Calculated properties

At the GAM level, Nb2P4TaW [Pmm2, orthorhombic] shows a mean density of states in a window of roughly ±0.4 eV centred on EF of 0.335 states/eV per atom. According to r2SCAN+rVV10, LiH4PCO3 [P2_1/c, monoclinic] has a heat of formation of -1.36 eV/atom.